DFT results

## SrNiSeO6 (P312)
HISS+SOC results
calculated direct band gap: 4.079 eV
Voigt–Reuss–Hill shear modulus: 69.26 GPa
modulus of elasticity (Hill average): 177.3 GPa
stiffness matrix element C11: 300.4 GPa
stiffness matrix element C12: 111.3 GPa
stiffness matrix element C13: 67.18 GPa

## ordered Hf0.75Ti0.25O2 (I-42m, tetragonal)
HSE06 hybrid DFT results
calculated direct band gap: 5.404 eV